bare W(110), ordered monolayer of the phosphonic acid C6H7O3P (R-PO(OH)2 → RPO3H* + ½ H2, R = phenyl), 4.04 molecules per nm², 2 per cell by rev-vdW-DF2 (remark: this kind of calculation missed its lab check) → d<sub>SAM</sub> (top uncoated-surface atom to top adsorbate atom, excl. H) 7.3 Å
SiMe3Cl adsorbed on bare monoclinic HfO2(-111), molecular adsorption, coverage 0.76 nm⁻² by rev-vdW-DF2//r2SCAN+rVV10 (remark: not checked against measurements; at best metastable, as a reacted form is lower in r2SCAN+rVV10) → E<sub>ads</sub> (negative for stable adsorption) -0.68 eV
amorphous Si<sub>3</sub>N<sub>4</sub> surface with 4.3 NH<sub>2</sub> nm⁻² and 4.3 NH nm⁻², reaction N-H* + HfCp(NMe2)3 → N-Hf(C5H5)(NMe2)2* + HNMe2 (HfCp(NMe2)3 = (cyclopentadienyl)tris(dimethylamido)hafnium) at a full inhibitor layer of butylamine (bound by BuNH2 → C4H11N*; 1.7 per nm²), lateral cell area: 1.16 nm² by HSE06-D3(BJ)//r2SCAN+rVV10 (remark: not checked against measurements; a spectator ligand has slipped on or left its metal; its edge-sharing tetrahedra may be unusually reactive; one patch of a glass that a learned potential made; the slab has a lower form) → reaction energy from the separated reactants to the adsorbed products -0.59 eV
(111)-oriented silicon with hydrogen surface termination outside the reaction site, band of the Si-H stretch of SiH bonded to three Si (one mode per cell) at the reacting site after the step GeH4(g) → GeH3* + H* (at two neighbouring top atoms (bare Si and bare Si)), lateral cell size 1.2 nm² by r2SCAN+rVV10 (remark: the product may have lower forms) → harmonic vibrational frequency 2149 cm⁻¹, band position with Morse anharmonic correction 2070 cm⁻¹, harmonic wavenumber with deuterium substituted for hydrogen 1545 cm⁻¹